Simulation summary

amorphous InGaZnO4 generated with a cooling rate of 3 K/ps, O atom (of a hydroxyl; neighbours In at 2.13 Å (which has 6 O), Zn at 2.29 Å (5 O), In at 2.35 Å (6 O); H at 1.002 Å; 1.0 Å from the defect) at interstitial H (charge -1; as a hydroxyl; nearest metals Ga at 2.4 Å, Zn at 2.6 Å, Ga at 2.6 Å, In at 2.7 Å and In at 2.9 Å) by r2SCAN meta-GGA (remark: such values missed their lab check; a learned potential made the glass; metals trap two of the electrons, and in HSE06 such forms are almost never as stable as charge +1; includes a lasting rearrangement of the glass) → ¹⁷O quadrupolar coupling constant C_Q -3.09 MHz, quadrupole asymmetry parameter η 0.23